{"formula": "m-phase ZrO2 (P21/c) with a titanium content of 9.38% of all cations", "case": "σ = 0, single SQS configuration, Zr29Ti3O64", "xc": "PBEsol", "remark": "not checked against measurements", "mean high-frequency relative permittivity": 5.48}
{"formula": "polar Pca2₁ HfO2 with cation-site fractions of 6.25% La and 3.12% Mo", "case": "σ = 0, single SQS configuration, Hf29La2MoO64", "xc": "r2SCAN", "remark": "not checked against measurements", "mean high-frequency relative permittivity": 4.82}
{"formula": "tetragonal (P42/nmc) HfO2 with Mg on 3.12% of the cation sites and compensating vacancies on 1.56% of the O sites", "case": "clamped to the polar phase's (111) plane at 0% biaxial strain, in its own lowest orientation, one quasi-random Hf31MgO63 cell", "xc": "PBEsol", "remark": "not checked against measurements; the tetragonal cell is distorted, and is tetragonal only on average", "mean high-frequency relative permittivity": 5.06}
{"formula": "Si-doped monoclinic ZrO2 (P21/c) with 12.5% of the cations substituted and the dopants clustered on neighboring sites", "case": "supercell of Zr28Si4O64, σij = 0 for all components", "xc": "r2SCAN", "remark": "not checked against measurements; the monoclinic phase is strongly distorted", "mean high-frequency relative permittivity": 4.62}